Simulation summary

When the ScIn2AlN4(100) surface [I-4, tetragonal] (7.2-Å-thick slab) is calculated with MS0 (remark: doubtful: it includes the strain energy of another functional's geometry), the E_surf is 2.9 J m⁻².
When the Cu3Au-type TiIr3(111) surface (8.9-Å-thick slab) is calculated with PBEsol, the E_surf is 2.9 J m⁻².
We ran r2SCAN+rVV10 on substitutional nitrogen on the oxygen site (N_{O}) in Li8PtO6 [R-3, rhombohedral] (4.17% N substitution) (remark: doubtful) and found that its calculated largest eigenvalue gap in the neighborhood of the Fermi level is 1.111 eV.
When substitutional titanium on the scandium site (Ti_{Sc}) in MgScCrS4 [Imma, orthorhombic] (substitution level 1/4) is calculated with r2SCAN, the cell spin magnetic moment is 13 Bohr magnetons and the largest local spin magnetic moment μ_spin is 2.931 Bohr magnetons.
We ran r2SCAN on La substituting for Ra in RaPo [Fm-3m] (1 in 16) and found that its unit cell dimension a is 7.351 Å, its avg. dopant–NN distance (6 neighbors) is 3.434 Å and its relative variation of the volume per atom is -1.963 %.
We ran PBEsol+D3(BJ) on a neutral H interstitial in Mg3Ga [P-6m2] (48-atom cell) (remark: doubtful) and found that its electronic density of states near the Fermi level (within about 0.4 eV) is 0.414 states/eV per atom.
We ran TASK on the Fe2Co2Al(0001) surface [R-3m, rhombohedral] (4.1-Å-thick slab) and found that its work function Φ is 3.6 eV.
We ran LDA on ScMn6GaGe5 [P-6m2, hexagonal] and found that its electronic density of states near the Fermi level (within about 0.4 eV) is 0.737 states/eV per atom, its degree of spin polarisation around EF is 25.71 % and its largest local spin magnetic moment μ_spin is 1.834 Bohr magnetons.